Computed values

Q: What does HISS give for an O vacancy with added Cl near the interface of amorphous HfO2 on amorphous In3GaZn2O8 (0.1 Å into the amorphous HfO2 from interface 1) (remark: one site in one model; shallow levels aren't counted)?
A: The equilibrium charge state over the entire bandgap of amorphous In3GaZn2O8 is 1 e.